Computed values

Q: What does DFT (r2SCAN) give for CaPdH2 [P4/mmm]?
A: The ρ is 5.14 g cm⁻³, the formation energy with respect to competing phases is 12 meV atom⁻¹, the atomisation energy per atom is 3.32 eV per atom and the DOS(EF) is 0.25 per eV per atom.

Q: What does DFT (r2SCAN) give for La3Mg3Ni2Au [P-62m]?
A: The ρ is 6.40 g cm⁻³, the formation energy with respect to competing phases is 12 meV atom⁻¹, the atomisation energy per atom is 3.67 eV per atom and the DOS(EF) is 0.76 per eV per atom.